Simulation summary

Q: What does DFT (r2SCAN) give for manganese impurity on a silicon site at a pure-edge Lomer dislocation in Si (space group Fd-3m) (Burgers vector 1/2⟨110⟩, line along ⟨110⟩, glide plane (001), core structure: 5/7 ring, one defect per 15.4 Å of line) (remark: the crystal between the cell's cores is strongly sheared)?
A: The distance between Mn and its closest neighboring atom at the core, charge -1 is 2.53 Å, the net atomic charge of Mn at the dislocation core from Löwdin population analysis, charge state -1 is 0.98 e, the Hirshfeld magnetic moment of Mn at the dislocation core in charge state -1 is 4.15 μB, the distance from the dislocation core center to the most stable site, q = -1 is 2.9 Å and the excess Voronoi volume of its most stable site in the clean dislocation core, for charge state -1 is 20.7 %.